Compound; System; Theory; Remark; Result
unsupported (-111) nanosheet comprising 10 cationic layers of m-Hf0.5Zr0.5O2 (P21/c); Hf and Zr alternating from plane to plane, clean and uncapped; r2SCAN+rVV10; not checked against measurements; "mean bond length of O bound to 2 cations (at the face with the lower vacuum level) 1.97 Å; mean Bader charge of O bound to 2 cations (at the face with the lower vacuum level) -1.20 e; mean bond length of O bound to 3 cations (at the face with the lower vacuum level) 2.14 Å; mean Bader charge of O bound to 3 cations (at the face with the lower vacuum level) -1.33 e; mean bond length of O bound to 4 cations (at the face with the lower vacuum level) 2.19 Å; mean Bader charge of O bound to 4 cations (at the face with the lower vacuum level) -1.36 e"
a free-standing (-111) film of 2 cation layers cut from monoclinic (P21/c) ZrO2; bare; r2SCAN+rVV10; not checked against measurements; "mean bond length of O bound to 2 cations (at the surface) 1.98 Å; mean Bader charge of O bound to 2 cations (at the surface) -1.21 e; mean bond length of O bound to 3 cations (at the surface) 2.16 Å; mean Bader charge of O bound to 3 cations (at the surface) -1.34 e; mean bond length of O bound to 4 cations (at the surface) 2.21 Å; mean Bader charge of O bound to 4 cations (at the surface) -1.36 e"
isolated slab with 8 metal-atom layers built from bulk ferroelectric Pca21 HfO2 in the (001) orientation; polar axis along c, 1×2 supercell, 1 O²⁻ transferred from the negative to the positive surface per 52 Å²; r2SCAN+rVV10; not checked against measurements; "mean bond length of O bound to 2 cations (at the polarization's positive face) 1.98 Å; mean Bader charge of O bound to 2 cations (at the polarization's positive face) -1.26 e; mean bond length of O bound to 4 cations (at the polarization's positive face) 2.23 Å; mean Bader charge of O bound to 4 cations (at the polarization's positive face) -1.37 e"
a free-standing (001) film of 16 cation layers cut from rutile (P42/mnm) TiO2; bare; r2SCAN+rVV10; not checked against measurements; "mean bond length of O bound to 2 cations (at the surface) 1.86 Å; mean Bader charge of O bound to 2 cations (at the surface) -1.13 e"